Crystal	Case	Functional	Remark	Quadrupole coupling C_Q of ¹⁷O [MHz]	Field-gradient asymmetry η
amorphous phase of In-Ga-Zn-O with 10:1:1 cation stoichiometry	O atom (bonded to 3 In at 2.03 to 2.18 Å), defect-free, quenched sample 3	r2SCAN	such values missed their lab check; a learned potential made the glass	4.11	0.52